DFT results

At the r2SCAN level, a Zn atom (with a share of the trapped electrons; neighbours O at 2.00, 2.03 and 2.24 Å; nearest metal Zn at 2.64 Å; 1.71 Å from the defect) at an O vacancy (charge 0; the missing O was bonded to 1 In and 3 Zn; nearest metals Zn at 1.5 Å, Zn at 1.7 Å, Zn at 1.7 Å, Zn at 2.7 Å and In at 3.0 Å) in amorphous ternary oxide containing indium and zinc in a mole ratio of 1 to 1 (remark: a learned potential made the glass; it may ionize in a larger cell; includes a lasting rearrangement of the glass) shows a gain ΔN_s in sphere-integrated s-state occupation, referenced to the same atom in the defect-free system of 0.06.

At the rev-vdW-DF2 level, Ru(C2H5)F4 adsorbed on Ru(0001) (remark: this method missed its lab check) shows an E_f (vs. Ru(s), CH₄(g), HF(g), H₂(g)) of 0.83 eV.

According to CCSD(T)//ωB97X-D3(BJ), the SnCl₂(NH₂)⁺ + NH₂⁻ channel in the electron-impact ion-pair dissociation of gas-phase SnCl₂(NH₂)₂ (remark: not checked against measurements) has an E_th (thermochemical, 0 K) of 10.38 eV.

At the rev-vdW-DF2 level, the dissociation of adsorbed Al(CH₃CH(CH₂)CH₃)Br into adsorbed Al(CH₃CH(CH₂)CH₃) and adsorbed Br on the Al-terminated Al₃Ti(110) surface shows an Al-Br bond length in the transition state (breaking bond) of 3.27 angstrom, a rigid-slab imaginary frequency at the first-order saddle point, given as a positive number of 33 cm⁻¹, a q_ads(TS), net Bader charge of -0.76 e and a ZPVE correction to the forward barrier height of 0.00 eV.